Calculated properties

We ran PBEsol on HSE06 geometries on Ba on Hf's site next to interstitial Cu in monoclinic HfO2 in P21/c (charge 0, spin 1/2, about C1 symmetry, nucleus: Hf with 7 O at 2.06 to 2.22 Å and 1 Cu at 2.55 Å, 2.55 Å from the atom with the most spin) and found that its Voronoi atomic spin population ρ is -0.004 electrons.

We ran rev-vdW-DF2 on the band of the O-H stretch of weakly hydrogen-bonded OH bonded to Si (the 2nd highest in wavenumber of 3 such; one mode per cell) at the reacting site after the step Hf-O-H* + TiCl4 → Hf-O-TiCl3* + HCl (earlier: HfCl4 binds at O-H and loses Cl as HCl, then H2O replaces the grafted group's Cl with OH, releasing HCl (three times)) on α-cristobalite SiO2(101) surface with 4.9 single silanol groups per nm² (simulation cell of 1.6 nm²) (remark: the product may have lower forms) and found that its average bond length for the stretching mode is 0.978 Å.